First-principles data

zinc oxide, point defect Mn(Zn), charge +2, spin 3/2, about Cs symmetry, nucleus: Zn with 4 O at 1.93 to 2.04 Å, 3.33 Å from the atom with the most spin, mean of 2 alike
functional: HSE06 hybrid DFT
zinc-67 nuclear quadrupole coupling constant (NQCC): 17.8 MHz
asymmetry parameter of the electric-field-gradient (EFG) tensor: 0.29
atomic spin population (Voronoi partitioning): 0.008 electrons
s-projected spin magnetization within the atom's PAW sphere: 0.002 electrons
l = 1 component of the spin population in the atom's PAW sphere: 0.003 electrons
d contribution to the site's PAW-sphere spin magnetisation: 0.002 electrons

IGZO (#10), point defect N(O), Ga and Zn ordered in rows, charge 0, spin 1/2, on the O site with 2 Ga and 2 Zn at a mean 2.03 Å, about Cs symmetry, nucleus: Zn with 4 O at 1.95 to 1.99 Å, 2.5 Å from the atom with the most spin
functional: HSE06 hybrid DFT
zinc-67 nuclear quadrupole coupling constant (NQCC): -6.05 MHz
asymmetry parameter of the electric-field-gradient (EFG) tensor: 0.83
atomic spin population (Voronoi partitioning): 0.018 electrons
s-projected spin magnetization within the atom's PAW sphere: -0.004 electrons
l = 1 component of the spin population in the atom's PAW sphere: -0.002 electrons
d contribution to the site's PAW-sphere spin magnetisation: 0.017 electrons